Relaxed structures from a DFT study of an O vacancy near the interface of SiO2 on the polar faces of 4H-SiC (model 3)

They can include metastable forms and reference structures, such as a clean host or a free molecule. Learned potentials proposed many of the starting structures, and made any amorphous part.

A reaction's end (C91H9O61Si119, charge +1), relaxed in r2SCAN:
280
Lattice="11.0972 0 0 -0.4268 11.089 0 -0.2774 0.1456 26.3739" pbc="T T T"
C 8.51 8.901 0.533
C 4.129 4.497 0.618
C 3.296 7.482 0.558
C 0.064 0.061 0.659
C 8.048 0.792 0.652
C 5.037 1.526 0.7
C 10.149 3.016 0.712
C 7.135 3.758 0.674
C 1.172 5.214 0.73
C 0.36 8.146 0.722
C 5.508 9.651 0.675
C 1.99 2.199 0.782
C 9.313 5.936 0.8
C 6.318 6.698 0.751
C 2.434 10.41 0.817
Si 9.798 1.271 1.248
Si 10.226 9.427 1.243
Si 6.745 2.024 1.313
Si 3.734 2.758 1.266
Si 0.742 3.501 1.343
Si 8.858 4.223 1.327
Si 5.853 4.972 1.316
Si 2.875 5.735 1.266
Si 8.039 7.175 1.319
Si 5.018 7.927 1.294
Si 2.043 8.653 1.341
Si 7.223 10.153 1.271
Si 4.19 10.898 1.3
Si -0.087 6.438 1.356
Si 1.635 0.537 1.602
C 9.747 1.27 3.168
C 6.741 2.012 3.189
C 3.738 2.757 3.175
C 0.758 3.497 3.226
C 8.864 4.222 3.21
C 5.868 4.971 3.193
C 2.894 5.728 3.169
C -0.084 6.453 3.231
C 8.025 7.204 3.195
C 5.017 7.935 3.178
C 2.047 8.658 3.224
C 10.164 9.41 3.16
C 7.195 10.137 3.158
C 4.18 10.881 3.191
C 1.62 0.533 3.385
Si 6.325 0.28 3.817
Si 8.454 2.497 3.829
Si 5.45 3.246 3.827
Si 2.469 3.998 3.831
Si 7.587 5.463 3.829
Si 4.593 6.208 3.829
Si 9.734 7.691 3.84
Si 6.738 8.422 3.821
Si 3.748 9.161 3.849
Si 8.895 10.639 3.822
Si 3.351 1.041 3.883
Si 0.322 1.788 3.895
Si 10.575 4.731 3.856
Si 1.619 6.939 3.86
Si 0.759 9.872 3.893
C 6.319 0.28 5.712
C 8.45 2.502 5.722
C 5.455 3.247 5.717
C 2.473 3.996 5.727
C 10.581 4.736 5.744
C 7.588 5.471 5.72
C 4.597 6.211 5.719
C 1.62 6.946 5.748
C 9.728 7.693 5.735
C 6.731 8.422 5.714
C 3.745 9.165 5.738
C 8.881 10.637 5.722
C 3.337 1.036 5.761
C 0.331 1.782 5.769
C 0.759 9.89 5.774
Si 6.738 2.011 6.342
Si 5.877 4.978 6.347
Si 1.616 0.542 6.39
Si 9.724 1.274 6.37
Si 3.751 2.767 6.368
Si 0.767 3.509 6.381
Si 8.874 4.237 6.352
Si 2.896 5.717 6.373
Si -0.088 6.462 6.378
Si 8.018 7.197 6.353
Si 5.024 7.931 6.362
Si 2.044 8.664 6.395
Si 10.149 9.408 6.393
Si 7.171 10.139 6.354
Si 4.184 10.885 6.371
C 9.725 1.272 8.245
C 6.73 2.011 8.222
C 3.742 2.767 8.245
C 8.879 4.243 8.23
C 5.871 4.981 8.229
C 8.023 7.2 8.238
C 5.02 7.93 8.249
C 7.168 10.135 8.242
C 1.613 0.546 8.283
C 0.769 3.509 8.267
C 2.891 5.721 8.26
C -0.084 6.473 8.267
C 2.042 8.673 8.284
C 10.152 9.415 8.284
C 4.174 10.886 8.252
Si 7.163 3.748 8.834
Si 10.997 0.051 8.924
Si 8.017 0.776 8.858
Si 5.013 1.531 8.868
Si 2.047 2.277 8.914
Si 10.154 2.997 8.871
Si 4.161 4.486 8.887
Si 1.188 5.237 8.911
Si 9.306 5.976 8.877
Si 6.317 6.709 8.866
Si 3.315 7.437 8.918
Si 0.336 8.194 8.94
Si 8.452 8.912 8.915
Si 5.456 9.653 8.881
Si 2.467 10.398 8.91
C 8.008 0.767 10.73
C 10.153 2.991 10.75
C 7.166 3.754 10.697
C 6.323 6.714 10.745
C -0.109 0.063 10.835
C 5.001 1.533 10.751
C 2.049 2.287 10.822
C 4.152 4.489 10.78
C 1.182 5.242 10.811
C 9.322 5.983 10.763
C 3.305 7.434 10.829
C 8.46 8.905 10.831
C 5.45 9.648 10.767
C 2.461 10.406 10.804
C 0.34 8.21 10.862
Si 6.727 2.02 11.284
Si 8.885 4.246 11.312
Si 5.879 4.985 11.313
Si 1.611 0.558 11.438
Si 9.672 1.291 11.426
Si 0.744 3.516 11.413
Si 8.028 7.159 11.44
Si 5.029 7.917 11.398
Si 7.16 10.138 11.393
Si 4.177 10.891 11.39
Si 3.766 2.778 11.467
Si 2.88 5.703 11.48
Si -0.082 6.479 11.465
Si 2.054 8.698 11.492
Si 10.152 9.439 11.518
C 6.721 2.003 13.094
C 8.91 4.26 13.135
C 5.861 4.992 13.132
C 1.609 0.594 13.322
C 0.713 3.526 13.295
C 5.032 7.884 13.277
C 7.143 10.118 13.272
C 4.193 10.889 13.273
C 9.618 1.306 13.351
C 3.796 2.787 13.449
C 2.874 5.683 13.447
C -0.059 6.494 13.387
C 8.031 7.117 13.37
C 2.083 8.728 13.429
C 10.154 9.469 13.487
Si 6.324 0.342 13.778
Si 0.243 1.802 13.844
Si 3.363 1.03 13.918
Si 8.289 2.659 13.862
Si 5.652 3.304 13.895
Si 10.516 4.767 13.895
Si 7.542 5.271 13.889
Si 4.642 6.14 13.892
Si 6.744 8.36 13.856
Si 2.392 3.921 14.047
Si 1.655 7.002 14.04
Si 9.719 7.691 14.023
Si 3.856 9.169 13.965
Si 8.777 10.676 14.014
Si 0.808 9.999 14.07
C 7.169 3.732 15.116
O 6.433 0.577 15.396
O 3.423 0.853 15.543
O 0.09 1.878 15.457
O 10.205 4.842 15.529
O 4.877 5.922 15.512
H 9.706 7.657 15.507
O 6.703 8.268 15.485
O 4.22 9.163 15.6
O 2.05 3.648 15.682
O 1.776 7.202 15.679
O 1.014 10.25 15.718
O 8.446 10.727 15.653
H 7.175 3.724 16.202
Si 1.012 2.658 16.525
Si 5.541 8.769 16.5
Si 7.091 11.138 16.472
Si 2.396 0.178 16.593
Si 10.508 4.892 17.116
Si 4.714 6.063 17.11
Si 1.864 6.758 17.231
O 1.702 1.455 17.341
O 6.287 9.975 17.292
O 7.851 1.233 17.512
O 0.004 3.44 17.523
O 0.578 5.891 17.517
O 3.173 5.867 17.501
O 5.186 7.565 17.52
O 2.718 10.544 17.819
O 5.522 4.941 17.939
O 9.321 5.483 18.064
O 1.839 7.863 18.419
Si 7.556 1.677 19.016
O 7.029 3.204 19.118
Si 5.738 4.159 19.334
Si 2.553 10.567 19.425
Si 9.632 6.242 19.488
O 10.535 7.605 19.476
O 6.459 0.707 19.74
Si 0.927 8.22 19.719
O 4.468 3.246 19.766
O 1.142 9.837 19.84
O 8.945 1.555 19.852
O 3.807 9.665 19.952
O 3.03 0.981 20.052
O 8.205 6.693 20.092
O 10.357 5.109 20.416
O 6.045 5.247 20.512
O 5.896 7.927 20.455
Si 3.792 2.197 20.814
Si 6.792 6.643 20.847
Si 4.775 8.956 21.019
O 1.404 7.637 21.171
Si 6.212 0.616 21.35
Si 9.002 1.592 21.458
O 4.931 1.508 21.747
O 2.822 3.025 21.81
O 5.574 10.153 21.799
O 9.52 3.035 21.943
Si 10.299 4.449 21.886
O 9.922 0.384 22.04
O 7.516 1.276 22.049
O 3.878 8.082 22.036
O 2.814 5.676 22.092
Si 2.509 7.256 22.28
O 0.645 4.243 22.549
O 7.103 6.724 22.478
Si 2.252 4.268 22.663
O 9.49 5.512 22.796
Si 8.204 6.101 23.511
Si 9.588 11.09 23.593
H 6.386 8.171 23.82
O 2.071 7.586 23.852
O 0.448 0.222 24.027
O 9.082 9.607 23.996
O 2.65 4.231 24.248
O 9.077 0.923 24.514
O 7.558 5.03 24.49
O 8.699 7.254 24.537
O 7.18 2.481 24.633
O 5.197 4.001 24.633
O 6.602 8.674 24.636
O 4.075 9.045 24.612
O 6.018 11.112 24.656
O 4.146 6.374 24.75
Si 3.218 7.693 25.036
Si 3.895 4.795 25.13
Si 8.299 8.706 25.074
Si 7.619 1.06 25.189
Si 6.699 3.884 25.205
Si 5.35 9.766 25.244
Si 0.934 0.494 25.53
O 1.457 2.047 25.721
O 1.816 10.593 25.749
H 4.746 1.67 25.975
H 9.911 3.201 25.988
H 0.844 5.343 26.005
H 6.042 6.8 26.033
H 0.142 8.245 25.999
H 9.083 6.049 26.09

A reaction's end (C91H9O61Si119, charge +1), relaxed in r2SCAN:
280
Lattice="11.0972 0 0 -0.4268 11.089 0 -0.2774 0.1456 26.3739" pbc="T T T"
C 4.139 4.489 0.616
C 3.313 7.47 0.555
C 8.535 8.908 0.569
C 0.059 0.075 0.66
C 8.029 0.793 0.657
C 5.032 1.534 0.721
C 10.155 3.017 0.719
C 7.144 3.752 0.686
C 1.18 5.213 0.733
C 6.333 6.708 0.742
C 0.37 8.147 0.723
C 5.507 9.658 0.667
C 1.997 2.211 0.81
C 9.321 5.938 0.795
C 2.429 10.415 0.801
Si 9.784 1.275 1.249
Si 6.738 2.025 1.333
Si 3.742 2.763 1.287
Si 8.864 4.225 1.333
Si 5.862 4.978 1.31
Si 2.888 5.733 1.262
Si 8.051 7.176 1.328
Si 5.032 7.94 1.286
Si 2.058 8.65 1.326
Si 10.239 9.429 1.253
Si 7.21 10.15 1.28
Si 4.197 10.895 1.292
Si 0.745 3.506 1.36
Si -0.079 6.439 1.355
Si 1.64 0.54 1.609
C 9.746 1.273 3.169
C 6.742 2.015 3.203
C 3.741 2.762 3.19
C 0.759 3.501 3.237
C 8.869 4.227 3.214
C 5.874 4.976 3.191
C 2.901 5.728 3.168
C -0.079 6.456 3.231
C 8.032 7.206 3.2
C 5.024 7.937 3.176
C 2.055 8.662 3.216
C 10.174 9.415 3.166
C 7.197 10.14 3.167
C 4.179 10.884 3.19
C 1.623 0.536 3.39
Si 6.324 0.281 3.822
Si 8.457 2.5 3.835
Si 5.454 3.252 3.834
Si 2.473 4.003 3.838
Si 7.591 5.467 3.832
Si 4.598 6.213 3.827
Si 9.741 7.695 3.842
Si 6.741 8.425 3.823
Si 3.754 9.163 3.846
Si 8.898 10.641 3.825
Si 3.356 1.043 3.887
Si 0.323 1.79 3.897
Si 10.578 4.736 3.862
Si 1.627 6.942 3.856
Si 0.767 9.873 3.895
C 6.321 0.282 5.716
C 8.454 2.505 5.726
C 5.459 3.252 5.722
C 2.475 3.999 5.732
C 10.584 4.739 5.748
C 7.592 5.473 5.723
C 4.601 6.213 5.719
C 1.625 6.949 5.745
C 9.733 7.696 5.736
C 6.735 8.424 5.716
C 3.749 9.167 5.737
C 8.885 10.639 5.725
C 3.341 1.039 5.764
C 0.334 1.784 5.772
C 0.765 9.891 5.776
Si 6.74 2.013 6.345
Si 5.88 4.982 6.35
Si 1.62 0.544 6.392
Si 9.727 1.276 6.372
Si 3.754 2.77 6.37
Si 0.77 3.512 6.384
Si 8.877 4.24 6.355
Si 2.901 5.721 6.373
Si -0.083 6.466 6.378
Si 8.023 7.199 6.354
Si 5.028 7.933 6.362
Si 2.049 8.666 6.395
Si 10.154 9.411 6.394
Si 7.175 10.141 6.355
Si 4.187 10.886 6.372
C 9.728 1.274 8.247
C 6.734 2.013 8.224
C 3.745 2.769 8.247
C 8.882 4.245 8.232
C 5.875 4.984 8.231
C 8.027 7.202 8.238
C 5.024 7.932 8.249
C 7.172 10.137 8.243
C 1.616 0.548 8.284
C 0.772 3.511 8.268
C 2.894 5.724 8.26
C -0.079 6.475 8.268
C 2.045 8.674 8.284
C 10.156 9.417 8.286
C 4.178 10.888 8.253
Si 7.167 3.75 8.834
Si 11 0.053 8.925
Si 8.021 0.777 8.859
Si 5.016 1.533 8.869
Si 2.051 2.279 8.915
Si 10.157 2.999 8.872
Si 4.164 4.488 8.888
Si 1.191 5.239 8.911
Si 9.31 5.978 8.878
Si 6.321 6.711 8.866
Si 3.318 7.439 8.918
Si 0.34 8.195 8.94
Si 8.456 8.913 8.914
Si 5.459 9.655 8.88
Si 2.47 10.4 8.911
C 8.012 0.769 10.731
C 7.17 3.755 10.697
C 6.327 6.715 10.744
C -0.106 0.064 10.836
C 5.004 1.535 10.751
C 2.052 2.288 10.823
C 10.156 2.993 10.751
C 4.154 4.49 10.78
C 1.185 5.244 10.811
C 9.326 5.984 10.764
C 3.308 7.435 10.828
C 8.463 8.906 10.83
C 5.454 9.65 10.766
C 2.464 10.407 10.805
C 0.344 8.211 10.862
Si 6.731 2.022 11.284
Si 8.888 4.247 11.312
Si 5.883 4.986 11.311
Si 1.614 0.56 11.438
Si 9.675 1.293 11.427
Si 0.747 3.517 11.413
Si 8.031 7.161 11.439
Si 5.032 7.92 11.395
Si 7.163 10.14 11.392
Si 4.181 10.892 11.39
Si 3.769 2.779 11.467
Si 2.881 5.705 11.478
Si -0.078 6.48 11.466
Si 2.058 8.699 11.491
Si 10.155 9.44 11.517
C 6.724 2.004 13.095
C 8.913 4.261 13.136
C 5.864 4.994 13.128
C 1.612 0.594 13.322
C 0.717 3.526 13.295
C 5.035 7.887 13.272
C 7.147 10.119 13.27
C 4.197 10.89 13.273
C 9.621 1.307 13.353
C 3.799 2.787 13.449
C 2.874 5.685 13.443
C -0.056 6.494 13.389
C 8.033 7.118 13.368
C 2.086 8.729 13.429
C 10.157 9.469 13.484
Si 6.328 0.343 13.777
Si 0.247 1.803 13.844
Si 3.367 1.029 13.918
Si 8.292 2.661 13.863
Si 5.655 3.306 13.893
Si 10.519 4.766 13.894
Si 7.544 5.272 13.886
Si 4.643 6.144 13.878
Si 6.747 8.361 13.853
Si 2.397 3.922 14.044
Si 1.657 7.005 14.041
Si 9.721 7.691 14.022
Si 3.86 9.17 13.964
Si 8.782 10.675 14.011
Si 0.809 9.999 14.066
C 7.171 3.735 15.115
O 6.44 0.576 15.396
O 3.427 0.843 15.543
O 0.098 1.878 15.459
O 10.211 4.832 15.53
O 4.869 5.935 15.495
H 9.705 7.658 15.506
O 6.706 8.267 15.482
O 4.225 9.162 15.598
O 2.061 3.647 15.681
O 1.778 7.209 15.683
O 1.008 10.248 15.715
O 8.453 10.719 15.651
H 7.175 3.729 16.2
Si 1.026 2.655 16.523
Si 5.545 8.765 16.498
Si 7.098 11.131 16.468
Si 2.396 0.169 16.589
Si 10.517 4.881 17.115
Si 4.709 6.063 17.09
Si 1.864 6.759 17.234
O 1.712 1.451 17.34
O 6.292 9.971 17.291
O 7.868 1.225 17.507
O 0.025 3.437 17.527
O 0.573 5.897 17.513
O 3.171 5.866 17.494
O 5.189 7.558 17.515
O 2.701 10.521 17.816
O 5.515 4.914 17.877
O 9.329 5.452 18.07
O 1.842 7.843 18.444
Si 7.55 1.686 19
O 7.008 3.204 19.091
Si 5.709 4.152 19.285
Si 2.543 10.552 19.423
Si 9.604 6.236 19.484
O 10.527 7.59 19.487
O 6.467 0.709 19.73
O 4.435 3.238 19.708
Si 0.92 8.202 19.734
O 8.939 1.603 19.848
O 1.133 9.821 19.852
O 3.004 0.972 20.036
O 8.161 6.717 20.01
O 3.803 9.67 19.955
O 5.995 5.257 20.443
O 10.286 5.124 20.471
O 5.879 7.941 20.451
Si 3.765 2.204 20.773
Si 6.764 6.638 20.799
Si 4.771 8.968 21.034
O 1.364 7.635 21.21
Si 6.191 0.635 21.336
Si 8.97 1.63 21.449
O 4.916 1.542 21.71
O 2.785 3.031 21.758
O 5.556 10.182 21.795
Si 10.278 4.469 21.942
O 9.887 0.39 22.02
O 7.492 1.309 22.041
O 9.526 3.032 21.996
O 3.85 8.098 22.029
O 2.816 5.673 22.075
Si 2.509 7.249 22.288
O 7.113 6.636 22.397
O 0.642 4.269 22.566
Si 2.255 4.266 22.647
O 9.483 5.5 22.901
Si 8.14 6.114 23.512
H 9.915 8.755 23.562
Si 9.6 11.115 23.557
O 2.085 7.556 23.867
O 0.4 0.397 24.035
O 9.384 9.467 23.952
O 2.689 4.19 24.218
O 8.853 0.47 24.515
O 7.474 5.107 24.54
O 8.649 7.311 24.5
O 7.43 2.537 24.647
O 4.09 9.019 24.628
O 6.686 8.99 24.608
O 6.16 0.23 24.715
O 5.216 3.879 24.667
O 4.167 6.32 24.742
Si 3.267 7.66 25.033
Si 3.926 4.742 25.121
Si 8.168 8.714 25.124
Si 7.5 1.04 25.204
Si 6.734 3.867 25.221
Si 5.372 9.797 25.203
Si 0.928 0.552 25.553
O 1.46 2.094 25.743
O 1.79 10.624 25.728
H 4.736 1.682 25.999
H 9.916 3.216 25.995
H 0.85 5.334 26.009
H 6.059 6.827 26.02
H 0.147 8.242 26
H 9.086 6.054 26.083

A reaction's end (C91H9O61Si119, charge +1), relaxed in r2SCAN:
280
Lattice="11.0972 0 0 -0.4268 11.089 0 -0.2774 0.1456 26.3739" pbc="T T T"
C 4.118 4.463 0.598
C 3.274 7.447 0.559
C 0.007 0.012 0.708
C 8.006 0.762 0.663
C 5.012 1.501 0.69
C 1.935 2.143 0.712
C 10.115 2.984 0.712
C 7.129 3.74 0.653
C 1.145 5.189 0.728
C 5.497 9.62 0.654
C 9.283 5.936 0.799
C 6.308 6.686 0.75
C 0.321 8.134 0.758
C 8.465 8.916 0.797
C 2.399 10.376 0.808
Si 3.695 2.718 1.224
Si 9.754 1.236 1.261
Si 6.717 2.001 1.31
Si 0.715 3.465 1.316
Si 8.841 4.211 1.324
Si 5.841 4.958 1.298
Si 2.857 5.707 1.254
Si 5.005 7.913 1.287
Si 2.016 8.624 1.346
Si 10.184 9.397 1.341
Si 7.172 10.137 1.345
Si 4.17 10.861 1.272
Si -0.112 6.424 1.362
Si 8.015 7.181 1.362
Si 1.601 0.506 1.588
C 3.704 2.733 3.149
C 9.716 1.248 3.181
C 6.714 1.999 3.189
C 0.736 3.47 3.209
C 8.842 4.207 3.209
C 5.849 4.953 3.182
C 2.874 5.704 3.163
C -0.108 6.432 3.24
C 8 7.176 3.236
C 4.998 7.917 3.18
C 2.027 8.636 3.234
C 10.152 9.392 3.235
C 7.15 10.136 3.218
C 4.154 10.861 3.181
C 1.596 0.513 3.378
Si 6.289 0.27 3.836
Si 8.428 2.482 3.832
Si 5.42 3.231 3.812
Si 2.445 3.976 3.818
Si 7.564 5.445 3.842
Si 4.573 6.191 3.822
Si 6.713 8.405 3.843
Si 3.728 9.142 3.848
Si 3.326 1.02 3.87
Si 0.299 1.766 3.891
Si 10.556 4.709 3.853
Si 1.6 6.918 3.861
Si 9.711 7.668 3.869
Si 0.745 9.855 3.915
Si 8.866 10.622 3.854
C 6.291 0.274 5.729
C 8.428 2.49 5.728
C 5.431 3.236 5.711
C 2.452 3.981 5.722
C 10.563 4.718 5.746
C 7.568 5.451 5.733
C 4.579 6.197 5.719
C 6.711 8.408 5.736
C 3.729 9.152 5.744
C 8.86 10.625 5.749
C 3.317 1.024 5.757
C 0.311 1.767 5.771
C 1.603 6.93 5.753
C 9.711 7.675 5.76
C 0.748 9.878 5.794
Si 6.715 2.003 6.346
Si 5.856 4.964 6.349
Si 1.6 0.531 6.394
Si 9.705 1.263 6.377
Si 3.731 2.754 6.363
Si 0.749 3.494 6.38
Si 8.856 4.222 6.357
Si 2.879 5.702 6.371
Si -0.103 6.445 6.385
Si 7.999 7.18 6.366
Si 5.005 7.917 6.369
Si 2.03 8.65 6.402
Si 10.134 9.395 6.405
Si 7.148 10.129 6.366
Si 4.162 10.874 6.376
C 6.715 2.007 8.229
C 3.727 2.759 8.246
C 8.866 4.235 8.239
C 5.857 4.972 8.236
C 1.598 0.539 8.29
C 9.711 1.267 8.254
C 0.756 3.5 8.271
C 2.878 5.711 8.264
C -0.096 6.461 8.278
C 8.008 7.19 8.252
C 5.004 7.92 8.259
C 2.029 8.662 8.294
C 10.138 9.406 8.298
C 7.151 10.128 8.255
C 4.157 10.878 8.26
Si 7.151 3.743 8.839
Si 8.003 0.77 8.863
Si 4.998 1.525 8.87
Si 2.034 2.27 8.916
Si 10.141 2.991 8.877
Si 4.148 4.477 8.889
Si 1.177 5.227 8.915
Si 9.294 5.968 8.886
Si 6.302 6.7 8.874
Si 3.302 7.427 8.925
Si 0.323 8.185 8.946
Si 8.437 8.904 8.923
Si 5.44 9.645 8.887
Si 2.452 10.39 8.915
Si 10.556 11.134 8.929
C 7.999 0.766 10.737
C 7.158 3.753 10.706
C 10.978 0.06 10.842
C 4.991 1.531 10.755
C 2.04 2.283 10.827
C 10.145 2.99 10.759
C 4.144 4.485 10.786
C 1.176 5.239 10.821
C 9.314 5.98 10.775
C 6.313 6.71 10.756
C 3.296 7.429 10.84
C 8.45 8.902 10.841
C 5.439 9.644 10.777
C 2.45 10.401 10.812
C 0.331 8.207 10.87
Si 6.718 2.019 11.286
Si 8.878 4.244 11.321
Si 5.87 4.983 11.321
Si 1.601 0.556 11.442
Si 9.663 1.29 11.429
Si 0.737 3.513 11.418
Si 8.019 7.157 11.449
Si 5.02 7.914 11.407
Si 7.15 10.137 11.397
Si 4.167 10.889 11.391
Si 3.757 2.776 11.467
Si 2.875 5.699 11.488
Si -0.088 6.477 11.47
Si 2.045 8.694 11.497
Si 10.143 9.436 11.523
C 6.716 2.007 13.097
C 8.909 4.263 13.149
C 5.856 4.994 13.143
C 1.602 0.595 13.329
C 0.711 3.526 13.303
C 5.029 7.886 13.292
C 7.138 10.123 13.278
C 4.186 10.893 13.275
C 9.613 1.309 13.357
C 3.791 2.789 13.449
C -0.059 6.497 13.393
C 8.024 7.119 13.385
C 2.079 8.728 13.438
C 2.877 5.682 13.464
C 10.149 9.471 13.498
Si 6.317 0.347 13.776
Si 3.358 1.036 13.912
Si 0.237 1.804 13.85
Si 8.284 2.66 13.867
Si 5.647 3.304 13.898
Si 10.519 4.772 13.898
Si 7.538 5.272 13.898
Si 4.646 6.144 13.911
Si 6.74 8.368 13.866
Si 1.656 7.001 14.045
Si 9.716 7.692 14.031
Si 3.851 9.176 13.968
Si 8.773 10.681 14.017
Si 2.391 3.921 14.052
Si 0.805 10 14.076
C 7.163 3.731 15.124
O 6.422 0.59 15.395
O 3.42 0.882 15.539
O 0.083 1.882 15.467
O 10.238 4.867 15.541
O 4.913 5.94 15.538
H 9.708 7.658 15.515
O 6.701 8.302 15.499
O 4.215 9.19 15.605
O 2.05 3.648 15.692
O 1.791 7.187 15.689
O 1.027 10.251 15.727
O 8.443 10.748 15.659
H 7.173 3.72 16.21
Si 1.011 2.658 16.531
Si 5.539 8.816 16.504
Si 7.089 11.173 16.467
Si 2.408 0.19 16.585
Si 10.549 4.916 17.12
Si 4.754 6.108 17.134
Si 1.911 6.762 17.239
O 1.697 1.452 17.349
O 6.288 10.018 17.304
O 7.848 1.29 17.488
O 0.012 3.453 17.535
O 3.217 5.865 17.517
O 5.183 7.623 17.538
O 0.628 5.895 17.566
O 2.778 10.578 17.798
O 5.609 5.066 18.03
O 9.365 5.547 18.059
O 1.916 7.898 18.402
Si 7.602 1.733 18.997
O 7.114 3.275 19.146
Si 5.85 4.251 19.398
Si 9.738 6.351 19.436
O -0.491 7.727 19.415
Si 2.635 10.63 19.4
O 6.507 0.771 19.736
Si 1.014 8.287 19.696
O 9.003 1.592 19.81
O 4.578 3.357 19.84
O 1.231 9.9 19.834
O 3.877 9.721 19.942
O 3.151 1.05 20.003
O 8.319 6.822 20.071
O 10.486 5.262 20.393
O 5.974 8.023 20.452
O 6.222 5.335 20.606
Si 3.887 2.247 20.816
Si 6.909 6.78 20.792
Si 4.809 9.013 21.03
O 1.458 7.671 21.143
Si 6.285 0.66 21.348
Si 9.056 1.734 21.41
O 5.015 1.556 21.759
O 2.878 3.026 21.796
O 9.417 3.248 21.803
Si 10.389 4.526 21.816
O 5.635 10.197 21.797
O 7.613 1.29 22.027
O 3.925 8.085 22.001
O 10.124 0.736 22.084
O 2.836 5.677 22.057
Si 2.548 7.263 22.264
O 0.695 4.185 22.49
O 7.364 7.047 22.488
Si 2.303 4.263 22.644
O 9.651 5.588 22.8
O 8.753 9.51 22.869
Si 9.455 10.918 23.384
Si 8.377 6.065 23.569
Si 7.787 8.445 23.559
O 2.091 7.55 23.823
O -0.209 10.861 24.121
O 2.699 4.198 24.221
O 7.575 5.009 24.392
O 8.702 7.406 24.412
O 6.533 8.85 24.416
O 8.861 0.36 24.499
O 7.418 2.468 24.642
O 5.255 3.953 24.618
O 4.007 9.045 24.643
O 6.194 0.155 24.699
O 4.157 6.345 24.741
Si 3.219 7.666 25.041
Si 3.94 4.763 25.12
Si 7.538 0.96 25.202
Si 6.761 3.828 25.188
Si 5.348 9.745 25.183
Si 0.794 0.327 25.536
O 1.33 1.91 25.656
O 1.732 10.502 25.75
H 4.732 1.631 25.967
H 9.869 3.157 25.987
H 0.819 5.336 26.002
H 6.072 6.839 26.03
H 0.052 8.264 26.033
H 9.045 6.112 26.088
H 8.221 9.059 26.082
